Computed values

Q: What does DD-PBE0 on HSE06 geometries give for the V(O)–V(O) center in hexagonal lanthanum oxide in P-3m1 (charge -2, spin 1, on the O site with 6 La at a mean 2.73 Å and the O site with 4 La at a mean 2.39 Å, about Cs symmetry, nucleus: La with 6 O at 2.35 to 2.77 Å, 3.74 Å from the atom with the most spin) (remark: hardly checked against measurements for such a metal; the orbital term is left out, and may be large; the isotropic part lacks core polarization)?
A: The isotropic ¹³⁹La hyperfine coupling a is 58.0 MHz and the axial ¹³⁹La hyperfine coupling b (A∥ = a + 2b) is 7.78 MHz.